Calculated properties

Task: estimate the SevenNet-l3i5 (machine-learned potential) result for rhombohedral SrRhF<sub>6</sub> in #148 (remark: without LO-TO splitting).
Answer: highest optical phonon frequency at Γ 566 cm-1

Task: estimate the AM05 result for tetragonal Ba<sub>2</sub>SbBr in #123.
Answer: heat of formation -1.60 eV/atom

Task: estimate the DFT (PBEsol) result for ZrS2 in Fd-3m.
Answer: heat of formation -1.59 eV/atom
Measurements on ZrS2 (P-3m1) find a formation enthalpy of -135.3 kcal/mol (298 K).

Task: estimate the PBEsol+U result for chalcopyrite ZnSnAs2 in I-42d (-2.4% uniaxial strain along [001], other dimensions held).
Answer: energy relative to the unstrained structure 4.211 meV per atom and σ<sub>uniaxial</sub> (tensile > 0) -2.280 GPa

Task: estimate the vdW-DF-cx result for monoclinic CuHgTlTe<sub>3</sub> in #8.
Answer: heat of formation -0.03 eV/atom

Q: What does r2SCAN meta-GGA give for cubic Ge<sub>3</sub>N<sub>4</sub> in #220?
A: The lowest zone-centre optic mode frequency (negative when imaginary) is 152.3 cm-1.

Q: What does PBEsol+DMFT give for orthorhombic Cr<sub>3</sub>Co in #47?
A: The largest persistent d-electron local moment in the paramagnet is 0.258 μB, the maximum equal-time d-shell moment is 2.001 μB and the quasiparticle mass enhancement is 1.389.

Q: What does DFT (PBEsol) give for cubic ZrTaMo<sub>2</sub> in #225?
A: The heat of formation is -0.05 eV/atom.

Q: What does r2SCAN meta-GGA give for RhAl4 in R-3m?
A: The lowest zone-centre optic mode frequency (negative when imaginary) is 99.54 cm-1.

Task: estimate the DFT (PBEsol) result for hexagonal Mg<sub>3</sub>ZnNi<sub>2</sub>In<sub>3</sub> in #189.
Answer: compression modulus 77 GPa

Task: estimate the DFT (PBEsol) result for orthorhombic ordered Cd<sub>0.25</sub>Zn<sub>0.75</sub>Te<sub>0.75</sub>S<sub>0.25</sub> in #38.
Answer: compression modulus 53 GPa

Q: What does r2SCAN+D3(BJ) give for trigonal HfPbSe<sub>3</sub>Te in #156?
A: The average DOS within approximately ±0.2 eV of the Fermi level is 0.160 states/eV per atom.